Calculated properties

| Crystal | Space group | System | Method | Remark | Result |
|---|---|---|---|---|---|
| monoclinic HfO2 | P21/c | tantalum-lanthanum pair (TaHf–LaHf), global-minimum configuration found for each charge state | hybrid DFT (HSE06) | not checked against measurements | acceptor level (0/-) above E_v 4.77 eV; ∂(ε(0/-1) − E_VBM)/∂P 11 meV/GPa; pressure derivative of the (0/-1) level depth below the conduction-band minimum -10 meV/GPa |
| wurtzite GaN | P63mc | Be on Ga's site next to Mg on Ga's site, net spin 0 μB at charge 0 and 1 μB at charge -1 | DD-r2SCAN | one charge is never the lowest (negative U); the spin is unsure | acceptor level (0/-) above E_v 0.29 eV; acceptor level (0/-) below E_c 3.40 eV |